According to r²SCAN, Au<sub>7</sub>Sn<sub>2</sub>C in P-3, No. 147 has a net spin moment of 0.00 μB per atom.